gaseous GaMe3(OH2) (name: aquatrimethylgallium) was studied in ωB97X-D3(BJ), where its ZPVE equals 3.578 eV. Within ωB97X-D3(BJ), gaseous Co(O2CH)⁻ (quartet, rearranged, anion of: (formato)cobalt) is found to have a ZPVE of 0.603 eV, a lowest harmonic frequency of 76 cm^-1 and a highest harmonic vibrational frequency of 2853 cm^-1. gaseous CoO (name: cobalt monoxide) was studied in ωB97X-D3(BJ), where its ZPVE equals 0.058 eV and its harmonic vibrational frequency equals 937 cm^-1. Within ωB97X-D3(BJ), gaseous SnBr2 (name: tin dibromide) is found to have a ZPVE of 0.038 eV. Within ωB97X-D3(BJ), gaseous SiCl3(OSiMe3) (name: trichloro(trimethylsiloxy)silane) is found to have a ZPVE of 3.345 eV. Within ωB97X-D3(BJ), gaseous acnac (name: the neutral radical of the 4-methylamino-3-penten-2-onato ligand) is found to have a ZPVE of 4.083 eV. Within ωB97X-D3(BJ), gaseous In(OH)2 (name: dihydroxoindium) is found to have a ZPVE of 0.689 eV, a lowest harmonic frequency of 136 cm^-1 and a highest harmonic vibrational frequency of 3888 cm^-1. gaseous SnH3 (name: tin trihydride) was studied in ωB97X-D3(BJ), where its ZPVE equals 0.491 eV. gaseous Ge(SiCl3)Cl3 (name: trichloro(trichlorosilyl)germane) was studied in ωB97X-D3(BJ), where its ZPVE equals 0.303 eV, its lowest harmonic frequency equals 19 cm^-1 and its highest harmonic vibrational frequency equals 633 cm^-1. Within ωB97X-D3(BJ), gaseous MoSCl2 (name: dichlorosulfidomolybdenum) is found to have a ZPVE of 0.110 eV. gaseous TiCpCl3 (name: trichloro(cyclopentadienyl)titanium) was studied in ωB97X-D3(BJ), where its ZPVE equals 2.465 eV. gaseous GaCl2(Me-amd)⁺ (doublet, cation of: dichloro(N,N'-dimethylacetamidinato)gallium) was studied in ωB97X-D3(BJ), where its ZPVE equals 3.630 eV.